Simulation summary

freestanding ZrO2 membrane with (001) faces and 6 cation layers, derived from the polar oIII polymorph (Pca2_1), polar axis ∥ c, per 1×2 cell of 53 Å²: 2 OH⁻ on the positive face, 2 H⁺ on the negative face, 2 Lu-for-Zr substitutions, 1 O vacancy, with Lu in the surface cation layer at the positive end of the polarization
functional: PBEsol on r2SCAN+rVV10 geometries
remark: the same calculation in r2SCAN+rVV10 missed its lab check; the doped film is only metastable with the dopants in the middle; includes a rearrangement of a face with the dopants in the middle
energy change on moving Lu from the film's middle to the site, negative if favorable: 0.055 eV per Lu